Computed values

With r2SCAN+rVV10, we obtain for yttrium orthotantalate (space group Cmc2_1) (keeping the LaTaO4 lattice) a calculated band gap of 3.99 eV. When unstrained YTaO4 (phase not stated) is measured, the optical gap is 5.1 eV (absorbance spectrum).
With DFT-HSE06, we obtain for CaBeZnTe3 (space group P3m1) a calculated band gap of 2.28 eV.
With DFT-r2SCAN, we obtain for CsRbBr2 (space group R-3m) a calculated band gap of 4.88 eV.
With M05, we obtain for CdAlPSe (space group R3m) a calculated band gap of 3.33 eV.
Calculations on La3SnO (space group Pm-3m) (+1.6% biaxial strain parallel to (001), zero out-of-plane strain) with DFT-HSE06 yield a calculated band gap of 0.00 eV.
Calculations on ScCoIr2B2 (space group Cccm) (-2% biaxial strain parallel to (010)) with DFT-r2SCAN yield a calculated band gap of 0.00 eV.
With DFT-HSE06, we obtain for strontium orthogermanate (space group I4/mmm) (+0.5% biaxial strain parallel to (001)) a calculated band gap of 4.49 eV.
Calculations on CrMn2Ga (space group Fm-3m) with DFT-HSE06 (remark: doubtful) yield a calculated band gap of 0.00 eV.